DFT results

DFT (r2SCAN) predicts that MgAl6O10 in Cm has an energy of formation of -3.24 eV per atom.
DFT (r2SCAN) predicts that Ba2ZnNpO6 in Fm-3m has an energy of formation of -2.94 eV per atom.
DFT (r2SCAN) predicts that La3PdPt2In3 in P-62m has an energy of formation of -1.05 eV per atom.
r2SCAN+rVV10 gives ordered RbLiSe0.5S0.5 in P4mm an energy of formation of -1.40 eV per atom.
DFT (r2SCAN) predicts that Na3Zn2PtO6 in C2/m has an energy of formation of -1.42 eV per atom.
r2SCAN+U gives CrZrNbO6 in P42nm an energy of formation of -3.08 eV per atom.
DFT (r2SCAN) predicts that Li2Ag2ZnF6 in C2/m has an energy of formation of -2.26 eV per atom.
r2SCAN+rVV10 gives Na3LaS3 in R-3 an energy of formation of -1.70 eV per atom.